We ran r2SCAN+rVV10 on AlNiSc2 in Fm-3m (no spin) and found that its energy of formation is -0.40 eV per atom.
When Na2SeS4 in P21/c is calculated with HSE06+D3, the energy of formation is -0.58 eV per atom.
We ran r2SCAN+rVV10 on CaMgAsI in R-3m and found that its energy of formation is -1.40 eV per atom.
We ran r2SCAN+U on Rb6MnW2O12 in C2/m and found that its energy of formation is -2.09 eV per atom.
We ran r²SCAN on Dy9Pr6H4O15F11 in Cm and found that its energy of formation is -3.68 eV per atom.
We ran r²SCAN on GaSr5O2 in Cmmm and found that its energy of formation is -1.54 eV per atom.
We ran r2SCAN+rVV10 on Y4Ga2O9 in P21/c and found that its energy of formation is -3.33 eV per atom.
When Al30MnGeO48 in P1 is calculated with r²SCAN, the energy of formation is -3.10 eV per atom.
When MnCu10SrSb4S13 in Fmm2 is calculated with HSE06, the energy of formation is -0.49 eV per atom.
When ZnCdSeS in P2221 is calculated with r²SCAN, the energy of formation is -0.83 eV per atom.
We ran r²SCAN on Pd2NiZr in R3m and found that its energy of formation is -0.67 eV per atom.
We ran r²SCAN on ScNi4As2 in P42/mnm and found that its energy of formation is -0.61 eV per atom.